Computed values

BN in the cubic F-43m structure with 6.25% of the B atoms replaced by Si (5.3×10²¹ cm⁻³), periodically repeated neutral dopants, lattice constants fixed at the undoped r2SCAN values, no SOC by r2SCAN (remark: the same calculation in HSE06 missed its lab check; the Fermi level is uncertain) => Fermi level above the valence band edge 5.860 eV
ZnSe (F-43m) with I on 3.12% of the Se sites (6.9×10²⁰ cm⁻³), periodic array of neutral dopants, at the undoped r2SCAN lattice, no spin-orbit coupling by TASK on r²SCAN geometries (remark: the same calculation in HSE06 missed its lab check; the sampled k-points may miss some valleys) => Fermi level above the valence band edge 3.829 eV, rise of the absorption edge 1.138 eV, optical effective mass of the electrons 0.413 m_e, unscreened plasma energy 1.51 eV
bulk ZnTe (F-43m) in which 3.12% of the tellurium sites are occupied by iodine (impurity density 5.6×10²⁰ cm⁻³), periodic dopant array, charge state q = 0, cell fixed to the undoped r2SCAN+rVV10 lattice, no SOC by HSE06 on r²SCAN geometries (remark: this method missed its lab check; the sampled k-points may miss some valleys) => Fermi level above the valence band edge 2.892 eV, rise of the absorption edge 0.675 eV, optical effective mass of the electrons 0.253 m_e, unscreened plasma energy 1.74 eV
anatase TiO2 (I41/amd) with Cl on 1.56% of the O sites (9.1×10²⁰ cm⁻³), periodic array of neutral dopants, at the undoped r2SCAN lattice, site symmetry m, no spin-orbit coupling by r2SCAN (remark: the same calculation in HSE06 missed its lab check; another form is close in energy, and other methods may prefer it) => Fermi level above the valence band edge 2.952 eV, optical effective mass of the electrons 0.940 m_e, unscreened plasma energy 1.16 eV
Zn2SnO4 (P4122) with 6.25% of the O sites occupied by F (3.1×10²¹ cm⁻³), neutral charge state, periodic dopant images, 3 Zn and 1 Sn nearest neighbours, cell held at the pristine r2SCAN lattice, site symmetry 1, SOC neglected by LAK on r²SCAN geometries (remark: the same calculation in HSE06 missed its lab check; another form is close in energy, and other methods may prefer it; the Fermi level is uncertain) => Fermi level above the valence band edge 3.880 eV, rise of the absorption edge 1.615 eV
orthorhombic Pmc2₁ MgZnO2 with Ce at 2.6×10²¹ cm⁻³ on 12.5% of Mg sites, periodically doped ordered alloy, neutral impurities, r2SCAN cell parameters from before doping, excluding SOC by LAK on r²SCAN geometries (remark: the same calculation in HSE06 missed its lab check; the Fermi level is uncertain) => Fermi level above the valence band edge 4.351 eV, rise of the absorption edge 1.522 eV
AlP (F-43m) with a substitutional tin concentration of 1.5×10²¹ cm⁻³ (6.25% of the aluminum sublattice), periodically repeated neutral dopants, lattice constants fixed at the undoped r2SCAN values, no SOC by HSE06 on r²SCAN geometries (remark: this method missed its lab check; the Fermi level is uncertain) => Fermi level above the valence band edge 2.710 eV
SrTiO3 in the cubic Pm-3m structure with 12.5% of the Ti atoms replaced by Nb (2.1×10²¹ cm⁻³), periodically repeated neutral dopants, lattice constants fixed at the undoped r2SCAN values, no SOC by LAK on r²SCAN geometries (remark: the same calculation in HSE06 missed its lab check; forms that distort the whole host were lower) => Fermi level above the valence band edge 2.888 eV, optical effective mass of the electrons 0.776 m_e, unscreened plasma energy 1.93 eV
BP (F-43m) with a substitutional tin concentration of 2.7×10²¹ cm⁻³ (6.25% of the boron sublattice), periodically repeated neutral dopants, lattice constants fixed at the undoped r2SCAN values, no SOC by LAK on r²SCAN geometries (remark: the same calculation in HSE06 missed its lab check; the Fermi level is uncertain) => Fermi level above the valence band edge 1.914 eV
H-substituted Zn2SnO4 (P4122) (1.56% O-site substitution, [H] = 7.7×10²⁰ cm⁻³), neutral charge state, periodic dopant images, 3 Zn and 1 Sn nearest neighbours, cell held at the pristine r2SCAN lattice, site symmetry 1, SOC neglected by r2SCAN (remark: the same calculation in HSE06 missed its lab check; the Fermi level is uncertain) => Fermi level above the valence band edge 2.954 eV, rise of the absorption edge 0.944 eV
SrTiO3 in the cubic Pm-3m structure with 12.5% of the Sr atoms replaced by Y (2.1×10²¹ cm⁻³), periodically repeated neutral dopants, lattice constants fixed at the undoped r2SCAN values, no SOC by LAK on r²SCAN geometries (remark: the same calculation in HSE06 missed its lab check; forms that distort the whole host were lower) => Fermi level above the valence band edge 2.918 eV, optical effective mass of the electrons 0.850 m_e, unscreened plasma energy 1.84 eV
GaAlAs2 (P-4m2) doped with selenium to 3.4×10²⁰ cm⁻³ (1.56% of the arsenic sites), periodically doped ordered alloy, neutral impurities, r2SCAN cell parameters from before doping, excluding SOC by LAK on r²SCAN geometries (remark: the same calculation in HSE06 missed its lab check; the sampled k-points may miss some valleys) => Fermi level above the valence band edge 2.105 eV, rise of the absorption edge 0.163 eV, optical effective mass of the electrons 0.313 m_e, unscreened plasma energy 1.23 eV
3C-SiC (F-43m) with Se on 3.12% of the Si sites (1.5×10²¹ cm⁻³), periodic array of neutral dopants, at the undoped r2SCAN lattice, site symmetry -43m, no spin-orbit coupling by r2SCAN (remark: the same calculation in HSE06 missed its lab check; another form is close in energy, and other methods may prefer it; the Fermi level is uncertain) => Fermi level above the valence band edge 2.477 eV
BAs (F-43m) with a substitutional sulfur concentration of 1.1×10²¹ cm⁻³ (3.12% of the arsenic sublattice), periodically repeated neutral dopants, lattice constants fixed at the undoped r2SCAN values, no SOC by r2SCAN (remark: the same calculation in HSE06 missed its lab check) => Fermi level above the valence band edge 1.624 eV, optical effective mass of the electrons 0.398 m_e, unscreened plasma energy 1.99 eV
MgZnO2 (Pmc21) with Al on 12.5% of the Zn sites (2.6×10²¹ cm⁻³), ordered alloy, periodic array of neutral dopants, at the undoped r2SCAN lattice, no spin-orbit coupling by r2SCAN (remark: the same calculation in HSE06 missed its lab check) => Fermi level above the valence band edge 4.198 eV, rise of the absorption edge 1.566 eV, optical effective mass of the electrons 0.607 m_e, unscreened plasma energy 2.45 eV
bulk AlAs (F-43m) in which 3.12% of the arsenic sites are occupied by tellurium (impurity density 6.8×10²⁰ cm⁻³), periodically repeated neutral dopants, lattice constants fixed at the undoped r2SCAN values, no SOC by HSE06 on r²SCAN geometries (remark: this method missed its lab check) => Fermi level above the valence band edge 2.386 eV, optical effective mass of the electrons 0.389 m_e, unscreened plasma energy 1.56 eV
rutile GeO2 (P42/mnm) with a 1.04% Cl fraction on the O sublattice (7.5×10²⁰ cm⁻³), periodically repeated neutral dopants, lattice constants fixed at the undoped r2SCAN values, no SOC by LAK on r²SCAN geometries (remark: the same calculation in HSE06 missed its lab check) => Fermi level above the valence band edge 3.718 eV, rise of the absorption edge 0.999 eV, optical effective mass of the electrons 0.425 m_e, unscreened plasma energy 1.56 eV
ZnO (P63mc) with As on 1.39% of the Zn sites (5.9×10²⁰ cm⁻³), periodic array of neutral dopants, at the undoped r2SCAN lattice, site symmetry m, no spin-orbit coupling by LAK on r²SCAN geometries (remark: the same calculation in HSE06 missed its lab check; another form is close in energy, and other methods may prefer it) => Fermi level above the valence band edge 2.333 eV, rise of the absorption edge 0.959 eV, optical effective mass of the electrons 0.423 m_e, unscreened plasma energy 1.39 eV
P6₃mc phase of ZnO with 1.39% of its oxygen atoms replaced by hydrogen (5.9×10²⁰ cm⁻³), periodically repeated neutral dopants, lattice constants fixed at the undoped r2SCAN values, no SOC by LAK on r²SCAN geometries (remark: the same calculation in HSE06 missed its lab check) => Fermi level above the valence band edge 2.324 eV, rise of the absorption edge 0.949 eV, optical effective mass of the electrons 0.429 m_e, unscreened plasma energy 1.37 eV
bulk AlAs (F-43m) in which 1.56% of the arsenic sites are occupied by tellurium (impurity density 3.4×10²⁰ cm⁻³), periodically repeated neutral dopants, lattice constants fixed at the undoped r2SCAN values, no SOC by HSE06 on r²SCAN geometries (remark: this method missed its lab check) => Fermi level above the valence band edge 2.283 eV, optical effective mass of the electrons 0.362 m_e, unscreened plasma energy 1.14 eV
wurtzite-phase CdS (P6_3mc) with an Br concentration of 5.5×10²⁰ cm⁻³ (2.78% of the S sites), periodic dopant array, charge state q = 0, cell fixed to the undoped r2SCAN+rVV10 lattice, no SOC by HSE06 on r²SCAN geometries (remark: this method missed its lab check) => Fermi level above the valence band edge 3.106 eV, rise of the absorption edge 1.043 eV, optical effective mass of the electrons 0.356 m_e, unscreened plasma energy 1.47 eV
Zn2SnO4 (P4122) with 6.25% of the Zn sites occupied by In (1.5×10²¹ cm⁻³), periodic supercell, dopant charge state q = 0, site next to 6 O, undoped r2SCAN cell parameters, site point group 2, SOC not included by LAK on r²SCAN geometries (remark: the same calculation in HSE06 missed its lab check; another form is close in energy, and other methods may prefer it) => Fermi level above the valence band edge 3.578 eV, rise of the absorption edge 1.310 eV, optical effective mass of the electrons 0.466 m_e, unscreened plasma energy 2.14 eV
cubic SrTiO3 (Pm-3m) with Ta on 6.25% of the Ti sites (1.0×10²¹ cm⁻³), periodic array of neutral dopants, at the undoped r2SCAN lattice, no spin-orbit coupling by HSE06 on r²SCAN geometries (remark: this method missed its lab check; forms that distort the whole host were lower) => Fermi level above the valence band edge 3.578 eV, optical effective mass of the electrons 0.669 m_e, unscreened plasma energy 1.47 eV
ZnSe (F-43m) with Al on 6.25% of the Zn sites (1.4×10²¹ cm⁻³), periodic array of neutral dopants, at the undoped r2SCAN lattice, no spin-orbit coupling by TASK on r²SCAN geometries (remark: the same calculation in HSE06 missed its lab check; the sampled k-points may miss some valleys) => Fermi level above the valence band edge 4.000 eV, rise of the absorption edge 1.324 eV, optical effective mass of the electrons 0.432 m_e, unscreened plasma energy 2.09 eV
bulk ZnO (P63mc) in which molybdenum occupies 6.25% of the zinc positions (impurity density 2.6×10²¹ cm⁻³), periodic neutral dopants, r2SCAN lattice of the undoped material, dopant site symmetry m, SOC not included by r2SCAN (remark: the same calculation in HSE06 missed its lab check; another form is close in energy, and other methods may prefer it; the Fermi level is uncertain) => Fermi level above the valence band edge 2.878 eV, rise of the absorption edge 1.864 eV
tantalum-doped anatase TiO2 (I41/amd), 1.56% Ti-site substitution, 4.6×10²⁰ cm⁻³, periodically repeated neutral dopants, lattice constants fixed at the undoped r2SCAN values, no SOC by r2SCAN (remark: the same calculation in HSE06 missed its lab check) => Fermi level above the valence band edge 2.795 eV, optical effective mass of the electrons 0.774 m_e, unscreened plasma energy 0.903 eV
InN (P63mc) with Te on 2.78% of the N sites (8.9×10²⁰ cm⁻³), periodic array of neutral dopants, at the undoped r2SCAN lattice, no spin-orbit coupling by r2SCAN (remark: the same calculation in HSE06 missed its lab check) => Fermi level above the valence band edge 1.615 eV, rise of the absorption edge 1.706 eV, optical effective mass of the electrons 0.428 m_e, unscreened plasma energy 1.69 eV
GaAlAs2 (P-4m2) doped with silicon to 3.4×10²⁰ cm⁻³ (3.12% of the aluminum sites), periodically doped ordered alloy, neutral impurities, r2SCAN cell parameters from before doping, excluding SOC by LAK on r²SCAN geometries (remark: the same calculation in HSE06 missed its lab check; the sampled k-points may miss some valleys) => Fermi level above the valence band edge 2.095 eV, rise of the absorption edge 0.153 eV, optical effective mass of the electrons 0.311 m_e, unscreened plasma energy 1.23 eV
bulk ZnTe (F-43m) in which 3.12% of the tellurium sites are occupied by bromine (impurity density 5.6×10²⁰ cm⁻³), periodic dopant array, charge state q = 0, cell fixed to the undoped r2SCAN+rVV10 lattice, no SOC by TASK on r²SCAN geometries (remark: the same calculation in HSE06 missed its lab check; the Fermi level is uncertain; the sampled k-points may miss some valleys) => Fermi level above the valence band edge 3.105 eV, rise of the absorption edge 0.520 eV
InAlP2:Te (space group P-4m2) with Te substituting 3.12% of P, [Te_P] = 6.8×10²⁰ cm⁻³, periodically doped ordered alloy, neutral impurities, r2SCAN cell parameters from before doping, excluding SOC by HSE06 on r²SCAN geometries (remark: this method missed its lab check; the sampled k-points may miss some valleys) => Fermi level above the valence band edge 2.512 eV, optical effective mass of the electrons 0.412 m_e, unscreened plasma energy 1.51 eV